[r2SCAN+rVV10] KCuZrCl₆ (P3̄1c): shortest Zr–Cl distance = 2.48 Å, shortest Cu–Cl distance = 2.52 Å, shortest K–Cl distance = 3.07 Å
[r2SCAN meta-GGA] Mg3RhGa2 (Immm): shortest Rh–Ga distance = 2.52 Å, shortest Mg–Rh distance = 2.73 Å, shortest Mg–Ga distance = 2.79 Å
[r2SCAN meta-GGA] YRhIn (P6̄2m): shortest Rh–In distance = 2.74 Å, shortest Y–Rh distance = 3.00 Å
[r2SCAN+rVV10] C₇H₁₂O₄ (C2): shortest H–O distance = 0.98 Å, shortest C–H distance = 1.09 Å, shortest C–O distance = 1.22 Å
[r2SCAN meta-GGA] LiVO₂Cl₂ (P2₁): shortest V–O distance = 1.58 Å, shortest Li–O distance = 1.99 Å, shortest V–Cl distance = 2.32 Å
[r2SCAN+rVV10] K2TlInBr4 (P2/m): shortest K–Br distance = 3.25 Å, shortest In–Br distance = 3.31 Å, shortest Tl–Br distance = 3.32 Å
[r2SCAN meta-GGA] Ca₃UZr₂N₆ (C2/m): shortest U–N distance = 2.28 Å, shortest Zr–N distance = 2.28 Å, shortest Ca–N distance = 2.51 Å
[r2SCAN meta-GGA] Zr3FeAl3Ge2 (P-62m): shortest Fe–Al distance = 2.51 Å, shortest Al–Ge distance = 2.64 Å, shortest Zr–Fe distance = 2.65 Å
[r2SCAN meta-GGA] CeMg₂Cu₉ (P6₃/mmc): smallest copper–copper separation d_min = 2.45 Å, shortest Mg–Cu distance = 2.85 Å, shortest Ce–Cu distance = 2.89 Å
[r2SCAN meta-GGA] Sc₂TiZn (P4/mmm): shortest Sc–Zn distance = 2.91 Å, shortest Sc–Ti distance = 3.07 Å
[r2SCAN meta-GGA] MgAuGa₅ (P4/mmm): shortest Au–Ga distance = 2.67 Å, smallest gallium–gallium separation d_min = 2.88 Å, shortest Mg–Ga distance = 2.88 Å
[r2SCAN+rVV10] Ga2SbOCl7 (P21/m): shortest Ga–O distance = 1.88 Å, shortest Sb–O distance = 2.04 Å, shortest Ga–Cl distance = 2.14 Å, shortest Sb–Cl distance = 2.33 Å
[r2SCAN meta-GGA] VCoPdPt (I4̄m2): shortest Co–Pd distance = 2.69 Å, shortest V–Co distance = 2.69 Å, shortest V–Pt distance = 2.69 Å
[r2SCAN meta-GGA] K₂Pb(OH)₆ (R3̄): shortest O–H distance = 0.98 Å, shortest Pb–O distance = 2.18 Å, shortest K–O distance = 2.80 Å
[r2SCAN meta-GGA] Cm(OH)₂Br (P2₁/m): shortest O–H distance = 0.97 Å, dNN(Cm–O) = 2.40 Å, shortest H–Br distance = 2.63 Å
[r2SCAN+U] InUF₆ (Fm3̄m): shortest U–F distance = 2.09 Å, shortest In–F distance = 2.71 Å
[r2SCAN+rVV10] SiSe₂ (P4̄m2): shortest Si–Se distance = 2.30 Å
[r2SCAN meta-GGA] Y₂CuIn (P4/mmm): shortest Y–Cu distance = 3.02 Å, shortest Y–In distance = 3.26 Å
[r2SCAN+rVV10] Ba₂CeAg₂S₅ (C2/m): shortest Ag–S distance = 2.50 Å, shortest Ce–S distance = 2.70 Å, shortest Ba–S distance = 3.11 Å
[r2SCAN+rVV10] C₆H₇NO₂ (P1̄): shortest H–O distance = 0.99 Å, shortest C–H distance = 1.08 Å, shortest C–N distance = 1.34 Å, smallest carbon–carbon separation d_min = 1.38 Å
[r2SCAN+rVV10] AcPtI (P3̄m1): smallest platinum–platinum separation d_min = 2.71 Å, shortest Pt–Ac distance = 3.08 Å, shortest Ac–I distance = 3.43 Å
[r2SCAN+rVV10] CeMgI6 (P-31m): shortest Mg–I distance = 2.93 Å, shortest Ce–I distance = 3.02 Å
[r2SCAN meta-GGA] ordered TaGa₀.₅Al₀.₅ (Cmcm): smallest aluminum–aluminum separation d_min = 2.51 Å, shortest Ga–Al distance = 2.53 Å, shortest Ta–Ga distance = 2.62 Å
[r2SCAN meta-GGA] YFe2 (I41/amd): smallest iron–iron separation d_min = 2.59 Å, shortest Y–Fe distance = 3.00 Å